Computed values

| compound | space group | case | functional | remark | result |
|---|---|---|---|---|---|
| HfO2 | Pca21 | Sc on Hf's site next to Ti on Hf's site, charge 0, spin 1/2, about C1 symmetry, nucleus: Hf with 7 O at 2.02 to 2.30 Å, 2.3 Å from the atom with the most spin | HSE06 | hardly checked against measurements for such a metal; a lower, rearranged state exists; the electron may be partly the host's own; the isotropic part lacks core polarization | principal component of A(¹⁷⁷Hf) with the smallest absolute value -12.3 MHz; hafnium-177 hyperfine interaction tensor eigenvalue with the middle absolute value -13.1 MHz; ¹⁷⁷Hf principal hyperfine coupling constant (largest in magnitude) -14.4 MHz |
| pristine AlN (10-10) facet | - | C atom (in C6H14N; bonded to 3 H and C; C-C 1.53 Å; one of 2 alike) of the adsorbed product of the step SiH3(NiPr2) → SiH3* + NiPr2*, adsorbed at a surface density of 1.08 × 10¹⁴ per cm² | r2SCAN ΔSCF on r2SCAN+rVV10 geometries | its lab check passed, but had no case like this; the product may have lower forms | C 1s binding energy (referenced to the vacuum level of the adsorbate-free surface, calibrated to one measured line) 290.02 eV |
| Be substituting for Ru in amorphous Ru50Zr50 | - | averaged over sites | r2SCAN | this method missed its lab check; a learned potential made the glass; sites were chosen for an easy hop of the host's atom | excess activation energy of vacancy-mediated hopping over Ru's own (hop barrier difference less vacancy binding) 0.59 eV |
| MgZnO2 (Pmc21) with Ge on 12.5% of the Mg sites (2.6×10²¹ cm⁻³) | - | ordered alloy, periodic array of neutral dopants, at the undoped r2SCAN lattice, no spin-orbit coupling | r2SCAN | not checked against measurements; the host is distorted throughout the cell; the valence band edge is ill-defined | shift of the lowest VBM sublevel (doped − undoped) -0.268 eV; spectral weight in the lowest-energy level arising from valence band edge splitting 46 %; dopant-induced energy shift of the second-lowest-lying state split from the valence-band edge 0.179 eV; spectral weight w of the second-lowest-lying state split from the VB edge 34 % |
| gas-phase reaction CuI → Cu + I | - | - | CCSD(T)//PBE0-D3(BJ) | the program warned about an electronic state | BDE at 298 K 273.4 kJ/mol |
| cubic BN | - | Ti_B, charge -1, spin 1, about Td symmetry, nucleus: N with 3 B at 1.49 Å and 1 Ti at 1.89 Å, 1.89 Å from the atom with the most spin, mean of 4 alike | HSE06 | - | principal component of A(¹⁴N) with the smallest absolute value -3.02 MHz; ¹⁴N HFC principal value Aii (second largest in magnitude) -3.02 MHz; largest-magnitude principal value of the ¹⁴N hyperfine tensor -3.15 MHz; core spin-polarisation contribution to the ¹⁴N Fermi contact term 0.28 MHz |
| Mg at the coincidence interface of Mo(110) with β-Si3N4(0001) | - | one solute atom per 1.05 nm², matched at 15:2 surface cells, rotated by 19.5°, Si3N4 strained by 3.6% and 1.5% | r2SCAN | this method missed its lab check; an idealized interface, with no sites tried inside the Si3N4; the fracture surfaces are metastable; the parted face has a broken bond, near which the guest sits; includes a transfer of charge that parted faces wouldn't have | change in ideal work of separation per segregant atom, Rice-Wang thermodynamic model, segregant on the Si3N4 fracture surface (negative if embrittling) -2.67 eV; areal change in work of separation caused by the solute (negative if embrittling), solute on the Si3N4 fracture surface -0.41 J/m^2 |
| hydroxylated anatase TiO2(001) with 4.7 terminal OH/nm² | - | reaction O-H* + Ti(C5Me5)(OMe)3 → O-Ti(C5Me5)(OMe)2* + MeOH (first ligand exchange), 1.28 nm² simulation cell | r2SCAN+rVV10 | - | TS distance between the H and O atoms that become bonded 1.35 Å; TS distance between the Ti and O atoms that become bonded 2.62 Å; d(O–H) at the TS (bond cleaved) 1.10 Å; d(Ti–O) at the TS (bond cleaved) 1.95 Å; lower bound on the imaginary frequency of the transition state 59 cm-1 |